At the r²SCAN+D3(BJ) level, Zr2S3OI4 (space group P1) (remark: doubtful) shows a harmonic mean of the directional hole effective masses of 2.262 m_e. At the revPBE0 level, a neutral Te vacancy (next to 3 Bi) in Ge2Bi2STe4 (space group R3m) (36-atom cell) shows a calculated maximum gap around the Fermi energy of 0.795 eV and a calculated energy gap between occupied and unoccupied states of 0.795 eV. At the PET-OMAD-S+D3(BJ) (machine-learned potential) level, a nanosheet of gamma′-gallium selenide (space group R-3m, rhombohedral) (2 ML) shows a cleaving energy of 0.50 J/m². According to DFT-LDA, monoclinic Sc₂AlInSe₆ (space group Cm, monoclinic) (remark: doubtful: it includes the strain energy of another functional's geometry) has an alloy formation enthalpy from the Cmc21 parent compounds ScInSe₃ and ScAlSe₃ of 6.705 meV atom⁻¹. According to DFT-LDA, a neutral S vacancy (site 6 of 8) in trigonal W₂TiMoS₈ (space group P3m1, trigonal) (48-atom host supercell, chemical potentials taken from the elemental phases) (remark: doubtful: it includes the strain energy of another functional's geometry) has a defect formation energy of 4.25 eV. According to GW (G0W0@HSE06), triclinic Ga₂AlIn₃N₆ (space group P1, triclinic) has a calculated band-gap energy of 1.95 eV. At the DFT (r2SCAN) level, Pb replacing Sn in tetragonal Au₄In₂SnSb (space group I4/mmm, tetragonal) (1 out of 4) shows an average DOS within approximately ±0.4 eV of the Fermi level of 0.385 states/eV per atom. According to DFT (PBEsol), tetragonal MgCd₄O₅ (space group I4/mmm, tetragonal) has a bulk modulus of 146 GPa. According to DFT-LDA, a neutral Ge vacancy in trigonal LaGeI (space group P-3m1, trigonal) (24-atom host supercell, chemical potentials taken from the elemental phases) (remark: doubtful: it includes the strain energy of another functional's geometry) has a defect formation energy of 0.80 eV. At the DFT (PBEsol) level, orthorhombic Cs₈Rb₂KNaAs₄ (space group Imm2, orthorhombic) shows a mean interatomic distance between sodium and its 3 nearest neighbouring atoms of 3.317 Å. At the TPSSh level, Te at a substitutional site (site 2 of 3) in open-framework silicon (Si24) (1 out of 36) shows a maximum local spin moment of 0.000 Bohr magnetons. At the DFT (r2SCAN) level, a neutral W-on-Ge antisite in monoclinic W₃MoGe₂Si₆ (space group C2/m, monoclinic) (36-atom host supercell, chemical potentials taken from the elemental phases) shows a defect formation energy of 2.83 eV.